Within DFT-HSE06, Sc2GaZr3N6 (C2/m) is found to have a formation energy per atom of -1.58 eV per atom.
Ca4Pt (Pm-3m) was studied in DFT (LDA), where its formation energy per atom equals -0.43 eV per atom.
Within MS1, Rb2TiBr4Cl2 (I4/mmm) is found to have a formation energy per atom of -1.76 eV per atom.
Ir4Tl4AlB (C2/m) was studied in BEEF-vdW, where its formation energy per atom equals 0.09 eV per atom.
Ti5Co (P4/mmm) was studied in BEEF-vdW, where its formation energy per atom equals -0.11 eV per atom.
Ta2W5 (I4/mmm) was studied in r²SCAN-L, where its formation energy per atom equals -0.06 eV per atom.
Within DFT-r2SCAN, Pd2PtSn (P4/mmm) is found to have a formation energy per atom of -0.49 eV per atom.
ordered Ba0.5Sr0.5GeO3 (Fm-3m) was studied in DFT-PBEsol, where its formation energy per atom equals -2.26 eV per atom.
Within DFT-r2SCAN, Li2RuBr6 (R-3) (remark: doubtful: it includes the strain energy of another functional's geometry) is found to have a formation energy per atom of -1.10 eV per atom.
In3Ga2B2P7 (R3m) was studied in DFT (LDA) (remark: doubtful: it includes the strain energy of another functional's geometry), where its formation energy per atom equals -0.02 eV per atom.
Within DFT-PBEsol, Na3TaSe2S2 (Fmm2) is found to have a formation energy per atom of -0.99 eV per atom.
Within MACE-MPA-0 (machine-learned potential), Sr2ScO3Cl (P4/nmm) is found to have a formation energy per atom of -3.16 eV per atom.